Computed values

At the r²SCAN+rVV10 level, the reaction SiHCl3(g) → SiCl3* + H* (dissociative adsorption) at two bonded surface atoms (bare Si and bare Si) on otherwise H-saturated Si(110) (surface supercell of 1.25 nm²) shows a ΔZPE‡ (transition state minus adsorbed state) of -0.01 eV, a ΔE_ZPE of the TS with respect to the separated reactants of -0.01 eV, a zero-point vibrational energy (ZPVE) correction to the adsorption energy of the reactant before it reacts of 0.01 eV and a ZPE correction to the reaction energy, separated reactants → product of 0.03 eV.

According to r²SCAN+rVV10, the ligand transfer F* + Si(CH3)3(NMe2) → NMe2* + SiF(CH3)3, which hands NMe2 to a top Hf atom (originally bonded to 5 F and 1 O) on amorphous-phase HfO2, θ(F) = 6.7 nm⁻² (cell area 1.19 nm²) (remark: one patch of a glass that a learned potential made; the surface is metastable, as it has a lower form) has a zero-point energy correction to the activation barrier, relative to the adsorbed state of -0.02 eV, a ZPVE correction to the saddle-point energy relative to isolated reactants of -0.01 eV and a ΔZPE_ads (before reaction) of 0 eV.

At the r²SCAN+rVV10 level, the reaction H* + H* → H2(g) (recombinative desorption) at two neighbouring top atoms (Ga-H and Ga-H) on H-covered GaN(0001), strained by −3.0% in its plane (H on 3 of every 4 surface atoms, 0.99 nm² slab cell) shows a zero-point correction to the activation barrier of -0.08 eV and a ZPE(separated products) − ZPE(initial state) of -0.14 eV.

According to r²SCAN+rVV10, the etch step (*O)3ZrF + HCl(g) → (*O)2ZrClF···*OH (HCl adding across the Zr-O back bond; Zr in place of the reacting Si atom) on α-cristobalite SiO2(101) slab terminated by 4.9 single Si–OH groups per nm² of surface (in-plane cell area of 1.63 nm²) (remark: a lower adsorbed state, with the proton already passed, may exist) has a ΔZPE‡ (relative to the adsorbed state) of -0.04 eV and a zero-point vibrational energy (ZPVE) correction to the pre-reaction adsorption energy of 0.05 eV.

According to r²SCAN+rVV10, the ligand transfer O* + COCl2 → O-COCl* + Cl*, which hands Cl to a top Ga atom (originally bonded to 3 O) on bare β-Ga2O3(010) (1.37 nm² cell) (remark: the surface is metastable, as it has a lower form) has a zero-point energy correction to the activation barrier, relative to the adsorbed state of -0.02 eV, a ZPVE correction to the saddle-point energy relative to isolated reactants of 0.01 eV, a ΔZPE_ads (before reaction) of 0.04 eV and a ZPE correction to the reaction energy (separated reactants → product) of 0.07 eV.

According to r²SCAN+rVV10, the reaction SiH4(g) → SiH3* + H* (dissociative adsorption; SiH3 goes to the Ge atom and H to the Si atom) at the two atoms of one dimer (bare Si and bare Ge) on otherwise H-terminated Si(001)-(2×1) (surface supercell of 2.36 nm²) has a ΔZPE‡ (transition state minus adsorbed state) of -0.02 eV, a ΔE_ZPE of the TS with respect to the separated reactants of 0.02 eV, a zero-point vibrational energy (ZPVE) correction to the adsorption energy of the reactant before it reacts of 0.04 eV and a ZPE correction to the reaction energy, separated reactants → product of 0.06 eV.

At the r²SCAN+rVV10 level, the reaction O-H* + MoO2Cl2 → O-MoO2Cl* + HCl (first ligand exchange) on bixbyite Y2O3(111) with a bridging hydroxyl coverage of 3.1 OH/nm² (surface supercell of 1.94 nm²) shows a ΔZPE‡ (transition state minus adsorbed state) of -0.08 eV, a ΔE_ZPE of the TS with respect to the separated reactants of -0.04 eV, a zero-point vibrational energy (ZPVE) correction to the adsorption energy of the reactant before it reacts of 0.04 eV and a ΔZPE of reaction (separated reactants → separated products) of -0.08 eV.

At the r²SCAN+rVV10 level, the ligand transfer F* + TiCl4 → Cl* + TiFCl3, which hands Cl to a top La atom (originally bonded to 9 F) on LaF3(0001) (1.33 nm² cell) (remark: other bonds change too; the saddle may be that of another motion) shows a zero-point energy correction to the activation barrier, relative to the adsorbed state of 0.00 eV and a ZPVE correction to the saddle-point energy relative to isolated reactants of 0.03 eV.

According to r²SCAN+rVV10, the reaction SiHCl3(g) → SiCl3* + H* (dissociative adsorption; SiCl3 goes to the C atom and H to the Si atom) at an atom of a step's edge and the lower terrace's nearest (bare C and bare Si) on 4H-SiC(0001) with single-bilayer steps and hydrogen passivation everywhere but the reaction site (surface supercell of 2.62 nm²) has a ΔZPE‡ (transition state minus adsorbed state) of -0.02 eV, a ΔE_ZPE of the TS with respect to the separated reactants of -0.02 eV, a zero-point vibrational energy (ZPVE) correction to the adsorption energy of the reactant before it reacts of 0.00 eV and a ZPE correction to the reaction energy, separated reactants → product of 0.07 eV.

At the r²SCAN+rVV10 level, the ligand transfer O* + Hhfac → O-H* + hfac*, which hands hfac to a top Ti atom (originally bonded to 5 O) on pristine (101) facet of anatase TiO2 (cell area 1.55 nm²) shows a zero-point energy correction to the activation barrier, relative to the adsorbed state of -0.11 eV, a ZPVE correction to the saddle-point energy relative to isolated reactants of -0.13 eV, a ΔZPE_ads (before reaction) of -0.02 eV and a ZPE correction to the reaction energy (separated reactants → product) of -0.04 eV.

According to r²SCAN+rVV10, the reaction SiH2Cl2(g) → SiH2Cl* + Cl* (dissociative adsorption; SiH2Cl goes to the P atom and Cl to the Si atom) at the two atoms of one dimer (bare Si and bare P) on otherwise H-terminated Si(001)-(2×1) (surface supercell of 2.36 nm²) has a ΔZPE‡ (transition state minus adsorbed state) of -0.02 eV, a ΔE_ZPE of the TS with respect to the separated reactants of -0.01 eV, a zero-point vibrational energy (ZPVE) correction to the adsorption energy of the reactant before it reacts of 0.02 eV and a ZPE correction to the reaction energy, separated reactants → product of 0.02 eV.

According to r²SCAN+rVV10, the reaction W(CO)6 → W(CO)5* + CO* (dissociative adsorption) on clean copper (111) surface (surface supercell of 0.88 nm²) has a ΔZPE‡ (transition state minus adsorbed state) of -0.02 eV, a ΔE_ZPE of the TS with respect to the separated reactants of -0.06 eV, a zero-point vibrational energy (ZPVE) correction to the adsorption energy of the reactant before it reacts of -0.05 eV and a ZPE correction to the reaction energy, separated reactants → product of -0.05 eV.

According to r²SCAN+rVV10, the reaction Al (adatom) + Ga (top layer) → Al (top layer) + Ga (adatom) (an adatom's exchange into the top layer) on bare GaN(10-10) surface (surface supercell of 1.32 nm²) has a zero-point correction to the activation barrier of -0.02 eV and a zero-point vibrational energy (ZPVE) correction to the reaction energy of 0.02 eV.

At the r²SCAN+rVV10 level, the reaction Cl* + H* → HCl(g) (recombinative desorption) at neighbouring atoms of two dimers in one row (Ge-Cl and Ge-H) on otherwise clean Ge(001)-2×1, strained by −3.0% in its plane (2.41 nm² cell) shows a zero-point correction to the activation barrier of -0.06 eV.

At the r²SCAN+rVV10 level, the ligand transfer F* + AlCl(CH3)2 → CH3* + AlFCl(CH3), which hands CH3 to the added Al atom (originally bonded to 5 F; already with 2 CH3 in place of as many F) on α-AlF3(01-12) carrying one AlF3 adspecies (cell area 1.92 nm²) shows a zero-point energy correction to the activation barrier, relative to the adsorbed state of -0.01 eV, a ZPVE correction to the saddle-point energy relative to isolated reactants of 0.03 eV and a ΔZPE_ads (before reaction) of 0.04 eV.

According to r²SCAN+rVV10, the reaction SiMe3* → SiMe2* + Me* (further dissociation; following SiMe3(NMe2) → SiMe3* + NMe2*; the grafted Si is bonded to one Pt of the surface) on bare Pt(111) (1.07 nm² cell) (remark: its electronic state is in doubt) has a zero-point-energy correction to the energy barrier from the initial state of the path of -0.04 eV.